Simulation summary

Compound & Symmetry & System & Functional & Electron affinity [eV] & experimental value \\
\hline
Bi5SbSeTe8 & Cm & sheet, 1 layer & PBE+D3 & 4.31 & - \\
ordered Hf0.5Zr0.5O2 (010) & Pc & t_film = 15.1 Å & HSE06@PBE & 2.96 & - \\
Si5C3Ge2 & C2 & (100) surface, 11.4 Å film & PBE & 4.21 & - \\
rock-salt BaS & Fm-3m & (110) surface, 20.2 Å film & HSE06 & 1.87 & BaS (cubic, Fm-3m): electron affinity = 0.84 eV (800 K) \\
HfPtS4 & - & atomically thin sheet & r2SCAN & 5.25 & - \\
3C-SiC (110) & - & hydrogen-terminated film, 13.9 Å thick & HSE06@PBE & 3.03 & - \\
MgSiO3 & C2/m & (100) surface, 20.7 Å film & LDA & 3.83 & - \\
ordered Rb0.5Li0.5F (001) & C2/c & t_film = 11.6 Å & PBE & 0.89 & - \\